Simulation summary

According to r2SCAN+U, TiGeO2 in P2/m has an E_form of -2.42 eV/atom. According to r2SCAN+rVV10, Zn2OTe in Cm, No. 8 has an E_form of -0.94 eV/atom. At the r2SCAN level, Ba2Sr2BeO5 in Cmcm shows an E_form of -2.82 eV/atom. At the r2SCAN+rVV10 level, Y2VTe5 in P-1 shows an E_form of -1.19 eV/atom. According to r2SCAN+rVV10, Si3BP5 in C222 has an E_form of -0.14 eV/atom. According to r2SCAN+rVV10, ZnMnCrTe3 in P3m1 has an E_form of -0.47 eV/atom. According to PBEsol, ZnPd4Ni3 in P4/mmm, No. 123 has an E_form of -0.10 eV/atom. According to r2SCAN+U, Co2O5P in I41/amd, No. 141 has an E_form of -1.81 eV/atom. At the r2SCAN+rVV10 level, Mn6As2Te3 in Cmme, No. 67 shows an E_form of -0.49 eV/atom. At the r2SCAN level, ScGaN2 in Pmn21 shows an E_form of -1.32 eV/atom. According to r2SCAN, RaNaP in P63/mmc, No. 194 has an E_form of -0.83 eV/atom. According to r2SCAN, Al3Be14Mn2 in P-6m2, No. 187 has an E_form of -0.11 eV/atom.